- HgV2O6 in Ccce, (010) surface: HSE06, as a correction to r2SCAN+rVV10 HSE06-calculated ionization energy (IE) 9.16 eV, electron affinity χ of the lowest-energy surface calculated with HSE06 6.72 eV
- Nb5Ge2B in I4/mcm, tetragonal: r2SCAN volumetric mass density 8.29 g/cm^3, E_hull (compound itself excluded from the hull) 71 meV atom⁻¹, cohesive energy (E_coh) 6.31 eV/atom, density of states at the Fermi level 0.46 per eV per atom
- SO3(210) slab in I-42d, tetragonal: r2SCAN surface energy γ 0.0 J/m²
- CaCo3As8O16 in P2/m, monoclinic: r2SCAN+U modulus of elasticity in shear 24 GPa, Young's modulus (Y) 62 GPa
- Ca2Mn2N3 in C2/m: r2SCAN modulus of elasticity in shear 64 GPa, Young's modulus (Y) 160 GPa
- TaSiTe(001) slab in P4/nmm, tetragonal: r2SCAN electron work function 4.3 eV
- HgAl2Se2(0001) slab in P-6m2, hexagonal: r2SCAN+rVV10 surface energy γ 0.1 J/m²
- Ti9GeO20 in I-4, tetragonal: r2SCAN+U bulk modulus K 197 GPa
- ScGe2 in Cmcm, (021) surface: LDA surface energy γ 1.4 J/m²
- Mg6SbAsN2 in Fm-3m, cubic: r2SCAN+rVV10 heat of formation -0.8 eV/atom
- HfAl2P2Se2 in P-3m1, trigonal: r2SCAN V/N 24 Å^3/atom
- SrGa2Te4 in I422, elements: metals: r2SCAN+rVV10 (remark: another defect is cheaper) lowest antisite pair formation energy 3.45 eV